Calculations on Ca₄Cu₂Al₃ intermetallic (space group C2/m) with r²SCAN yield a mean Bader basin volume (Ca) of 17.8 Å³, a mean Bader basin volume (Cu) of 28.1 Å³ and a mean Bader basin volume (Al) of 29.7 Å³. Calculations on Ta₄NiPt intermetallic (space group P4/mcc) with r²SCAN yield a states at the Fermi level per eV per atom of its element (Ta 5d) of 0.76, a states at the Fermi level per eV per atom of its element (Ni 3d) of 0.40 and a states at the Fermi level per eV per atom of its element (Pt 5d) of 0.20. Calculations on CdCm₆Si₂S₁₄ (space group P3) with r²SCAN yield a volume of 22 Å³ per atom. Calculations on the copper iron indium sulfide Cu₂FeInS₄ (space group I4̄2m) with r²SCAN yield an elastic constant (C11) of 103 GPa, an elastic constant (C12) of 70.7 GPa, an elastic constant (C13) of 67.4 GPa, an elastic constant (C33) of 99.6 GPa, an elastic constant (C44) of 35.7 GPa and an elastic constant (C66) of 39.5 GPa. Calculations on Ba3Si2N4 (space group Imma) with r²SCAN yield an electrons per atom (filled shells, Ba 5p) of 5.9, a band centre from the Fermi level (filled shells, Ba 5p) of -14.06 eV, an electrons per atom (filled shells, Si 3p) of 1.1, a band centre from the Fermi level (filled shells, Si 3p) of -5.92 eV, an electrons per atom (filled shells, N 2p) of 4.6 and a band centre from the Fermi level (filled shells, N 2p) of -4.16 eV. With r²SCAN, we obtain for CuAuZn₂ intermetallic (space group P4/mmm) a nearest neighbours (Au–Zn) of 2.68 Å and a nearest neighbours (Cu–Zn) of 2.68 Å. With r²SCAN, we obtain for Sc3CoAl3Sn2 (space group P-62m) a colour CIELAB (L*) of 75, a colour CIELAB (a*) of -1, a colour CIELAB (b*) of -1 and a colour CIELAB (C*) of 2. With r²SCAN+rVV10, we obtain for the magnesium beryllium telluride MgBeTe₂ (space group I4̄2d) an energy above hull of 38 meV/atom, a cohesive energy of 3.38 eV/atom, a density of 4.37 g/cm³ and a formation energy with spin-orbit coupling of -0.697 eV/atom. Calculations on Rb₃Lu(PO₄)₂ (space group P3̄m1) with HSE yield a theoretical band gap of 6.5 eV. Calculations on the barium scandium oxide Ba₅Sc₆O₁₄ (space group Cmc2₁) with r²SCAN yield a volume of 18 Å³ per atom. With r²SCAN, we obtain for the manganese nickel rhodium arsenide Mn₃Ni₂RhAs₃ (space group Amm2) an electrons per atom (filled shells, As 4s) of 1.6, a band centre from the Fermi level (filled shells, As 4s) of -12.67 eV, an electrons per atom (filled shells, As 4p) of 4.0 and a band centre from the Fermi level (filled shells, As 4p) of -5.02 eV. With r²SCAN, we obtain for the strontium manganese boride SrMn₂B₆ (space group Immm) a plasma frequency of 3.00 eV, a rms Fermi velocity of 4.21 ×10⁵ m/s, a resistivity times mean free path of 23.9 ×10⁻¹⁶ Ω m², a lowest plasma frequency of 2.44 eV, a highest plasma frequency of 3.87 eV and a resistivity times mean free path along best axis of 14.9 ×10⁻¹⁶ Ω m².